Calculated properties

| crystal | system | functional | remark | transition-state H–C distance (reacting atoms) [Å] | transition-state Ru–O distance (reacting atoms) [Å] | transition-state O–H distance (reacting atoms) [Å] | transition-state Ru–C distance (reacting atoms) [Å] |
|---|---|---|---|---|---|---|---|
| amorphous SiO2 with 4.1×10¹⁴ OH/cm² | reaction O-H* + Ru(tmm)(CO)3 → O-Ru(CO)3(tmm·H)* (Ru(tmm)(CO)3 = tricarbonyl(trimethylenemethane)ruthenium) at a full inhibitor layer of butyltrihydroxysilane (bound by Si(nBu)(OH)3 + H* → SiC4H11O2* + H2O; 2.8 per nm²), less one molecule per cell,, 1.45 nm² cell | r2SCAN+rVV10 | one patch of a glass that a learned potential made; the slab has a lower form | 1.27 | 3.25 | 1.53 | 2.39 |